DFT results

transition-state theory on ωB97M-V//r²SCAN+rVV10 gives the reaction [C2H3O2]* + Ru(C6H6)(chd) → [C2H3O2]Ru(C6H6)* + chd (Ru(C6H6)(chd) = (benzene)(1,3-cyclohexadiene)ruthenium) at a full inhibitor layer of acetic acid (bound by AcOH + OH* → C2H3O2* + H2O; 0.7 per nm²) on SiOCH, modeled as methylated amorphous SiO$_{2}$ with 2.8 Si-CH$_{3}$ and 1.4 OH per nm² (surface cell area 1.45 nm², p = 10 Pa) (remark: not checked against measurements; from a constrained structure, not a true saddle; one patch of a glass that a learned potential made; the products lie above the transition state; the separated products may be too high; the slab may have a lower form; with estimated vibrations) a lg(r$_{net}$ / s⁻¹) per site, competing pathways excluded, T = 150 °C of -37.2, a lg(r$_{net}$ / s⁻¹) per site, competing pathways excluded, T = 250 °C of -29.8 and a lg(r$_{net}$ / s⁻¹) per site, competing pathways excluded, T = 350 °C of -24.9.
transition-state theory on optB88-vdW//r²SCAN+rVV10 predicts that the reaction HfCp(NMe2)3 → C11H22HfN3* + H* (by C-H scission; HfCp(NMe2)3 = (cyclopentadienyl)tris(dimethylamido)hafnium) at a full inhibitor layer of pyridine (bound by pyridine → C5H4N* + ½ H2; 4.7 per nm²), less one molecule per cell, on bare W(110) (1.48 nm² cell, gas at 10 Pa) (remark: not checked against measurements; a product has no bond to the surface, and might desorb; assumes that the H is carried off; the inhibitors move aside, over an unknown barrier; with estimated vibrations) has a lg(r$_{net}$ / s⁻¹) per site, competing pathways excluded, T = 150 °C of -8.3, a lg(r$_{net}$ / s⁻¹) per site, competing pathways excluded, T = 250 °C of -8.1 and a lg(r$_{net}$ / s⁻¹) per site, competing pathways excluded, T = 350 °C of -7.9.
transition-state theory on rev-vdW-DF2//r²SCAN+rVV10 predicts that the reaction HfCp(NMe2)3 → Hf(C5H5)(NMe2)2* + NMe2* (HfCp(NMe2)3 = (cyclopentadienyl)tris(dimethylamido)hafnium) at a full inhibitor layer of bis(dimethylamino)dimethylsilane (bound by SiMe2(NMe2)2 → SiC6H17N2* + ½ H2; 1.9 per nm²) on bare Ru(0001) slab (surface cell area 1.57 nm², p = 10 Pa) (remark: not checked against measurements; a product has no bond to the surface, and might desorb; an unconfirmed saddle; the inhibitors move aside, over an unknown barrier; the product can fall back, so it assumes a further step that takes 1 s; with estimated vibrations) has a lg(r$_{net}$ / s⁻¹) per site, competing pathways excluded, T = 150 °C of -33.5, a lg(r$_{net}$ / s⁻¹) per site, competing pathways excluded, T = 250 °C of -29.0 and a lg(r$_{net}$ / s⁻¹) per site, competing pathways excluded, T = 350 °C of -27.5.
transition-state theory on optB88-vdW//r²SCAN+rVV10 gives the reaction SiH3(NiPr2) → SiH3* + NiPr2* (SiH3(NiPr2) = (diisopropylamino)silane) on bare Mo(110) (1.12 nm² cell, gas at 10 Pa) (remark: r2SCAN+rVV10 missed its lab check on sticking probabilities; the product can fall back, so it assumes a further step that takes 1 s; with estimated vibrations) a lg(r$_{net}$ / s⁻¹) per site, competing pathways excluded, T = 150 °C of -0.8, a lg(r$_{net}$ / s⁻¹) per site, competing pathways excluded, T = 250 °C of -0.6, a lg(r$_{net}$ / s⁻¹) per site, competing pathways excluded, T = 350 °C of -0.6 and a lg(r$_{net}$ / s⁻¹) per site, competing pathways excluded, T = 450 °C of -0.5.
transition-state theory on HSE06-D3(BJ)//r²SCAN+rVV10 predicts that the reaction Ru(tmm)(CO)3 → Ru(tmm)(CO)2* + CO (Ru(tmm)(CO)3 = tricarbonyl(trimethylenemethane)ruthenium) on β-Si$_{3}$N$_{4}$(0001) with 6.0 OH/nm² and 6.0 NH/nm² (surface cell area 1.50 nm², p = 10 Pa) (remark: r2SCAN+rVV10 missed its lab check on sticking probabilities; the slab has a lower form; with estimated vibrations) has a lg(r$_{net}$ / s⁻¹) per site, competing pathways excluded, T = 150 °C of -14.4, a lg(r$_{net}$ / s⁻¹) per site, competing pathways excluded, T = 250 °C of -11.7, a lg(r$_{net}$ / s⁻¹) per site, competing pathways excluded, T = 350 °C of -9.8 and a lg(r$_{net}$ / s⁻¹) per site, competing pathways excluded, T = 450 °C of -8.4.
transition-state theory on HSE06-D3(BJ)//r²SCAN+rVV10 gives the reaction WF6 → WF5* + F* at a full inhibitor layer of aniline (bound by aniline + OH* → C6H6N* + H2O; 4.5 per nm²) on non-crystalline Al$_{2}$O$_{3}$ with 7.2 surface OH groups per square nanometer (surface cell area 1.11 nm², p = 10 Pa) (remark: not checked against measurements; a higher saddle may lie on the way; one patch of a glass that a learned potential made; the product can fall back, so it assumes a further step that takes 1 s; the slab has a lower form; with estimated vibrations) a lg(r$_{net}$ / s⁻¹) per site, competing pathways excluded, T = 250 °C of -35.7, a lg(r$_{net}$ / s⁻¹) per site, competing pathways excluded, T = 400 °C of -30.6 and a lg(r$_{net}$ / s⁻¹) per site, competing pathways excluded, T = 550 °C of -27.4.
transition-state theory on rev-vdW-DF2//r²SCAN+rVV10 predicts that the reaction O-H* + HfCp(NMe2)3 → O-Hf(C5H5)(NMe2)2* + HNMe2 (HfCp(NMe2)3 = (cyclopentadienyl)tris(dimethylamido)hafnium) at a full inhibitor layer of hexanethiol (bound by HexSH + OH* → C6H13S* + H2O; 4.2 per nm²), less one molecule per cell, on non-crystalline HfO$_{2}$ with 6.7 surface OH groups per square nanometer (surface cell area 1.19 nm², p = 10 Pa) (remark: not checked against measurements; a surface atom is drawn up, over an unknown barrier; an unconfirmed saddle; one patch of a glass that a learned potential made; with estimated vibrations) has a lg(r$_{net}$ / s⁻¹) per site, competing pathways excluded, T = 150 °C of -20.4, a lg(r$_{net}$ / s⁻¹) per site, competing pathways excluded, T = 250 °C of -17.8 and a lg(r$_{net}$ / s⁻¹) per site, competing pathways excluded, T = 350 °C of -16.1.
transition-state theory on r²SCAN+rVV10 gives the reaction Ru(EtCp)2 → C14H17Ru* + H* (by C-H scission; Ru(EtCp)2 = bis(ethylcyclopentadienyl)ruthenium) at a full inhibitor layer of diethyl sulfide (bound by Et2S → C4H9S* + ½ H2; 2.7 per nm²) on bare Cu(111) slab (surface cell area 1.48 nm², p = 10 Pa) (remark: not checked against measurements; an unconfirmed saddle; assumes that the H is carried off; the inhibitors move aside, over an unknown barrier; with estimated vibrations) a lg(r$_{net}$ / s⁻¹) per site, competing pathways excluded, T = 150 °C of -11.6, a lg(r$_{net}$ / s⁻¹) per site, competing pathways excluded, T = 250 °C of -9.5 and a lg(r$_{net}$ / s⁻¹) per site, competing pathways excluded, T = 350 °C of -8.0.
transition-state theory on rev-vdW-DF2//r²SCAN+rVV10 predicts that the reaction Ru(C6H6)(chd) → Ru(chd)* + C6H6* (and then C6H6 leaves to the gas; Ru(C6H6)(chd) = (benzene)(1,3-cyclohexadiene)ruthenium) on clean (100)-oriented TiN surface (surface cell area 1.16 nm², p = 10 Pa) (remark: this method missed its lab check on sticking probabilities; a higher saddle may lie on the way; an upper limit; the adsorbed molecule has a nearly broken bond) has a lg(r$_{net}$ / s⁻¹) per site, competing pathways excluded, T = 150 °C of 4.2, a lg(r$_{net}$ / s⁻¹) per site, competing pathways excluded, T = 250 °C of 4.1, a lg(r$_{net}$ / s⁻¹) per site, competing pathways excluded, T = 350 °C of 3.9 and a lg(r$_{net}$ / s⁻¹) per site, competing pathways excluded, T = 450 °C of 3.5.